Simulation summary

We ran r2SCAN on La6RuGa2 in P-62m and found that its B0 is 49 GPa.
When ordered Mg1.5Zn3.5Al in R-3m is calculated with r2SCAN, the B0 is 74 GPa.
When Na2MnRh2S6 in C2/m is calculated with r2SCAN, the B0 is 54 GPa.
We ran r2SCAN on SrBiO2Cl in Cmcm and found that its B0 is 46 GPa.